Calculated properties

Calculations on AgHgPS4 in Pc with r²SCAN yield an electron effective mass of 0.34 m_e.

With r²SCAN, we obtain for YMgCuP2 in P3m1 an electron effective mass of 0.49 m_e.

Calculations on Lu4MnS7 in Cm with r²SCAN yield an electron effective mass of 0.56 m_e.

With r²SCAN+rVV10, we obtain for BaIn2Br6 in R3 an electron effective mass of 0.63 m_e.

Calculations on Li3Pb2NpS6 in C2/m with r²SCAN yield an electron effective mass of 18.00 m_e.

With r²SCAN, we obtain for KAg2F4 in C2/c an electron effective mass of 12.00 m_e.

Calculations on KPbScCl6 in P-31c with r²SCAN+rVV10 yield an electron effective mass of 40.00 m_e.

With r²SCAN, we obtain for Mg2VN3 in Cmc2_1 an electron effective mass of 1.50 m_e.